Computed values

One impact of a neutral 15 eV He atom on bare W(100) (incident along the normal, on a line that passes 0.42 Å from W at the top and 1.76 Å from W 1.5 Å below the top, slab at 0 K) was studied in r2SCAN molecular dynamics (remark: not checked against measurements; one trajectory, not a mean), where its number of the slab's bonds left broken equals 0.00.
Within scalar-relativistic CCSD(T), a pair of neutral F and Al atoms in vacuum (lowest electronic state found, head-on collision, by centre-of-mass energy) (remark: not checked against measurements) is found to have a distance of closest approach (at 1 eV) of 1.193 Å, a distance of closest approach (at 3 eV) of 1.160 Å, a distance of closest approach (at 10 eV) of 1.077 Å, a distance of closest approach (at 30 eV) of 0.947 Å, a distance of closest approach (at 100 eV) of 0.746 Å and a distance of closest approach (at 300 eV) of 0.505 Å.
An N atom (bonded to H and 2 C, and to Si of the surface) of intact adsorbed HNMe2 on (111)-oriented CoSi₂ with a bare surface ending in the atomic planes Si, Co, Si (coverage 0.91 per nm²) was studied in r2SCAN ΔSCF on r2SCAN+rVV10 geometries (remark: its lab check passed, but had no case like this), where its core-level N 1s binding energy (from the Fermi level, calibrated to one measured line) equals 400.74 eV.
A substitutional magnesium impurity (Mg_{Ru}) in hexagonal close-packed Ru was studied in RPBE (remark: the same calculation in PBEsol missed its lab check), where its lowest principal value of the elastic dipole (positive if it expands the crystal) equals 3.9 eV, its middle principal value of the elastic dipole (positive if it expands the crystal) equals 3.9 eV and its highest principal value of the elastic dipole (positive if it expands the crystal) equals 8.2 eV.